Computed values

When the reaction Ru(CH2CHCHCH2)(PhEt)* + O* → Ru(cyclo[C(CHCH3)CHCHCHCHCH])(CH2CHCHCH2)* + OH* on Ru(10-11) (PhEt: ethylbenzene) is calculated with r2SCAN+rVV10//rev-vdW-DF2 (remark: this method puts whole depositions too far uphill; a bond is so stretched that an adsorbate may be little more than its pieces), the Δ$_{r}$E for separately adsorbed species is -0.11 eV.
We ran rev-vdW-DF2 on decomposition of surface-bound Nb(CH$_{3}$NCH$_{2}$) to Nb* and CH$_{3}$NCH$_{2}$* on Si-terminated NbSi$_{2}$ (10$\bar{1}$2) (remark: this method puts whole depositions too far uphill; the surface itself rearranges) and found that its Δ$_{r}$E for separately adsorbed species is 0.29 eV.
We ran HSE06-D3(BJ)//r2SCAN+rVV10 on the etch step (*Ge)(*Si)SiH2 + H(g) → (*Ge)SiH3 + *Si• (H• breaking the Si-Si back bond; once the site has reacted with 1 H2) on Si0.5Ge0.5(100)-(2×1), with one H on each dimer atom (at a site with one Si that starts bonded to H at 1.49, H at 1.49, Si at 2.35 and Ge at 2.39 Å, whose 2.35 Å bond breaks, 1.22 nm² cell) (remark: not checked against measurements; one random arrangement of the alloy) and found that its ΔE$_{rxn}$ from isolated reactants to product is -1.04 eV.
When the reaction [C4H11OSi]* + Hf(NMe2)4 → NMe2* + [C4H11OSi]Hf(NMe2)3* (Hf(NMe2)4 = tetrakis(dimethylamido)hafnium) at a full inhibitor layer of methoxytrimethylsilane (bound by SiMe3(OMe) → SiC4H11O* + ½ H2; 2.7 per nm²) on bare W(110) (1.48 nm² cell) is calculated with optB88-vdW//r2SCAN+rVV10 (remark: not checked against measurements), the ΔE$_{r}$ for forming the adsorbed products from the non-interacting reactants is 0.75 eV.
We ran optB88-vdW//r2SCAN+rVV10 on the reaction [C4H9S]* + Ru(dmbd)(CO)3 → [C4H9S]Ru(dmbd)(CO)2* + CO (Ru(dmbd)(CO)3 = tricarbonyl(2,3-dimethylbutadiene)ruthenium) at a full inhibitor layer of butanethiol (bound by BuSH → C4H9S* + ½ H2; 6.1 per nm²), less one molecule per cell, on bare Cu(111) surface (slab cell with a surface area of 1.48 nm²) (remark: not checked against measurements; a spectator ligand has slipped on or left its metal) and found that its ΔE$_{r}$ for forming the adsorbed products from the non-interacting reactants is 2.61 eV and its reaction energy from the separated reactants to the separated products is 2.34 eV.
When the reaction ZnEt2 → ZnEt* + Et* (ZnEt2 = diethylzinc) at a full inhibitor layer of (dimethylamino)trimethylsilane (bound by SiMe3(NMe2) → SiC5H14N* + ½ H2; 2.0 per nm²) on bare Mo(110) surface (slab cell with a surface area of 1.54 nm²) is calculated with optB88-vdW//r2SCAN+rVV10 (remark: not checked against measurements; the inhibitors move aside, over an unknown barrier), the ΔE$_{r}$ for forming the adsorbed products from the non-interacting reactants is -1.66 eV.
We ran r2SCAN+rVV10//rev-vdW-DF2 on the step in which adsorbed Ta(CH$_{3}$)$_{3}$Cl$_{2}$ and adsorbed SiCl$_{3}$ react to give adsorbed Ta(CH$_{3}$)$_{3}$Cl and adsorbed SiCl$_{4}$ on Si-terminated TaSi$_{2}$(10$\bar{1}$2) (remark: this method puts whole depositions too far uphill) and found that its Δ$_{r}$E for separately adsorbed species is 0.84 eV.
We ran r2SCAN+rVV10 on the reaction Si-O + NH3 → Si-NH2 + H-O of one molecule with one Si-O bond in amorphous SiOCN containing 11 atomic percent hydrogen (modeled as Si$_{40}$O$_{40}$N$_{18}$C$_{10}$H$_{14}$) (at one 1.68 Å bond picked for a low transition state, with the attacked Si bonded to 2 O, 1 N and 1 C, and the leaving O to 2 Si at an angle of 153° to the bond) (remark: this method missed its lab check on reaction energies; the glass is a bond-switching model) and found that its reaction energy relative to the gas-phase molecule and the pristine glass (negative = exothermic) is -0.33 eV.
We ran r2SCAN+rVV10//rev-vdW-DF2 on the reaction IrO(cod)* → IrO* + cod* on Ir(211) (cod: 1,5-cyclooctadiene) (remark: this method puts whole depositions too far uphill) and found that its Δ$_{r}$E for separately adsorbed species is -0.63 eV.
We ran RPBE//rev-vdW-DF2 on the dissociation of adsorbed Al(N(CH$_{3}$)$_{2}$)Cl$_{2}$ into adsorbed Al(N(CH$_{3}$)$_{2}$)Cl and Cl on Al/Sc-terminated Al$_{3}$Sc(111) (remark: this method puts whole depositions too far uphill) and found that its Δ$_{r}$E for separately adsorbed species is -0.10 eV.
We ran rev-vdW-DF2 on Rh(111): O$_{2}$* → 2 O* (remark: not checked against measurements) and found that its Δ$_{r}$E for separately adsorbed species is -2.72 eV.
When the reaction Ru(EtCp)* + H2 → RuH* + EtCpH on amorphous SiO2 with 4.1 OH per nm², carrying the product of O-H* + Ru(EtCp)(dmpd) → O-Ru(EtCp)* + Hdmpd (slab cell with a surface area of 1.45 nm²) is calculated with HSE06-D3(BJ)//r2SCAN+rVV10 (remark: not checked against measurements; one patch of a glass that a learned potential made; the precursor's own reaction is doubtful; the reference surface isn't in its lowest form; the reference surface relaxed to a lower form; the slab has a lower form), the ΔE$_{r}$ for forming the adsorbed products from the non-interacting reactants is 0.01 eV.
When the reaction MoO2(NH2)Cl2* → MoO2(NH2)Cl* + Cl* on Mo/N-terminated β-Mo2N(001) is calculated with r2SCAN+rVV10//rev-vdW-DF2 (remark: this method puts whole depositions too far uphill), the Δ$_{r}$E for separately adsorbed species is -1.19 eV.
When the reaction Mo(PF3)4* → Mo(PF3)3* + PF3* on Si-terminated Mo3Si(110) is calculated with r2SCAN+rVV10//rev-vdW-DF2 (remark: this method puts whole depositions too far uphill), the Δ$_{r}$E for separately adsorbed species is -1.21 eV.
When the reaction BC* → B* + C* on Si-terminated tetragonal WSi2(112) is calculated with rev-vdW-DF2 (remark: not checked against measurements; an adsorbed atom has sunk below the surface; the surface itself rearranges), the Δ$_{r}$E for separately adsorbed species is 0.84 eV.
We ran optB88-vdW//r2SCAN+rVV10 on the reaction Ru(tmm)(CO)3 → C7H5O3Ru* + H* (by C-H scission, and then H2O leaves to the gas, taking the surface's OH with it; Ru(tmm)(CO)3 = tricarbonyl(trimethylenemethane)ruthenium) on native cobalt oxide, modelled as wurtzite CoO(0001) with 5.7 bridging OH/nm² (slab cell with a surface area of 1.40 nm²) (remark: not checked against measurements; this method nearly closes the oxide's gap) and found that its reaction energy before product desorption, relative to the separated reactants, with the surface annealed is -0.30 eV, its overall reaction energy, separated reactants to separated products (annealed surface) is 0.85 eV and its desorption energy E$_{des}$ of the gas-phase product is 1.15 eV.
We ran RPBE//rev-vdW-DF2 on the reaction CH3CH2CH3* → CH3CH2CH2* + H* on Co/Si-terminated CoSi(100) (remark: not checked against measurements) and found that its Δ$_{r}$E for separately adsorbed species is 0.45 eV.
When the reaction [C4H7O]* + Mo(cht)(CO)3 → [C4H7O]Mo(cht)(CO)2* + CO (Mo(cht)(CO)3 = tricarbonyl(cycloheptatriene)molybdenum) at a full inhibitor layer of butanal (bound by butanal → C4H7O* + ½ H2; 5.6 per nm²), less one molecule per cell, on bare TiN(100) (1.78 nm² cell) is calculated with r2SCAN+rVV10 (remark: not checked against measurements; the separated products may be too high), the reaction energy from the separated reactants to the separated products is 1.53 eV.
When the reaction O-H* + Hf(NMe2)4 → O-Hf(NMe2)3* + HNMe2 (Hf(NMe2)4 = tetrakis(dimethylamido)hafnium) at a full inhibitor layer of pyrrole (bound by pyrrole + OH* → C4H4N* + H2O; 3.3 per nm²) on amorphous HfO2 with 6.7 OH per nm² (1.19 nm² cell) is calculated with optB88-vdW//r2SCAN+rVV10 (remark: not checked against measurements; one patch of a glass that a learned potential made), the ΔE$_{r}$ for forming the adsorbed products from the non-interacting reactants is -0.52 eV and the reaction energy from the separated reactants to the separated products is -1.08 eV.
We ran RPBE//rev-vdW-DF2 on the reaction NH3* → NH2* + H* on Ni-terminated δ-Ni2Si(100) (axes b < a < c) (remark: not checked against measurements) and found that its Δ$_{r}$E for separately adsorbed species is 0.32 eV.
We ran RPBE//r2SCAN+rVV10 on the etch step (*Si)3SiF + FNO(g) → (*Si)2SiF2 + *Si(NO) (FNO breaking the Si-Si back bond) on Si(111) with one F on each top Si atom (A = 1.15 nm² per surface cell) (remark: not checked against measurements; other bonds change too) and found that its reaction energy referenced to the separated reactants is -1.41 eV.
We ran r2SCAN+rVV10 on the etch step *ReCl3 + *Cl → ReCl4(g) (the Re is an adatom, and takes Cl from the terrace) on Re(0001) with 3.8 Cl per nm² on its terrace (1.05 nm² cell) (remark: not checked against measurements; the path was followed in a higher electronic state) and found that its energy change of the surface reaction up to the adsorbed products, without desorption is 0.43 eV.
We ran optB88-vdW//rev-vdW-DF2 on the reaction Al(acac)Cl2* → AlCl2* + acac* on Al/Rh-terminated RhAl(110) (acac: acetylacetonate) (remark: this method puts whole depositions too far uphill) and found that its Δ$_{r}$E for separately adsorbed species is 0.78 eV.
We ran optB88-vdW//rev-vdW-DF2 on the surface reaction CHCHCCHCH_ads → CHCHC_ads + C$_{2}$H$_{2}$_ads at the Al-terminated (001) surface of θ-CuAl$_{2}$ (remark: not checked against measurements) and found that its Δ$_{r}$E for separately adsorbed species is 0.58 eV.